Q: What does ωB97X-D3(BJ) give for the transition state for the gas-phase protolysis reaction In(CH<sub>3</sub>O)(CH<sub>3</sub>)<sub>2</sub> + CH<sub>3</sub>OH → In(CH<sub>3</sub>O)<sub>2</sub>(CH<sub>3</sub>) + CH<sub>4</sub> (on the S = 0 spin surface)?
A: The bond-forming H···C distance is 1.42 Å and the MBO of the forming H–C bond is 0.49.

Q: What does r2SCAN+rVV10 give for a C atom (in C11H24HfN3; bonded to 3 H and N; one of 6 alike) of reacted HfCp(NMe2)3 (turned into C11H24HfN3 (with H from the slab, on O)) on OH/H-terminated Ge(100)-(2×1) (one of each per dimer, all OH on the same side of the dimer row) (surface coverage 0.78 nm⁻²) (remark: other products may be lower)?
A: The length of the C–H bond is 1.10 Å, the length of the C–N bond is 1.46 Å and the height relative to the topmost heavy atom of the surface before adsorption is 2.7 Å.

Q: What does r2SCAN molecular dynamics give for the As recoil in GaInAs<sub>2</sub> (CuAu-ordered zinc blende lattice, site with 2 Ga and 2 In neighbours, 144-atom simulation cell at 0 K, recoil launched along [1 -0.47 -0.69], 56° from the nearest bond direction, its line passing 1.2 Å from the In atom 4.8 Å in front)?
A: The peak kinetic energy of any non-PKA atom (6.91 eV recoil) is 0.5 eV, the peak kinetic energy of any non-PKA atom (8.29 eV recoil) is 1.1 eV, the peak kinetic energy of any non-PKA atom (9.95 eV recoil) is 0.8 eV, the peak kinetic energy of any non-PKA atom (11.9 eV recoil) is 1.3 eV, the peak kinetic energy of any non-PKA atom (13.1 eV recoil) is 0.7 eV and the peak kinetic energy of any non-PKA atom (14.3 eV recoil) is 1.0 eV.

Task: estimate the HSE06 ΔSCF on r2SCAN geometries result for Cl on C's site in 4H-SiC in P63mc (4H polytype, charge +1, on the C site with 4 Si at 1.88 to 1.90 Å, atom: Si with 3 C at 1.84 to 1.85 Å and 3 Si at 2.48 to 2.50 Å, 2.6 Å from the defect) (remark: such values missed their lab check; the ground state's spin is unsure; the frozen core may make Si's shifts 10 to 20% too large).
Answer: Si 2p core-level shift relative to the same site in the perfect crystal -0.95 eV and Si 2p binding energy minus its site-averaged value in the defect-free lattice -0.97 eV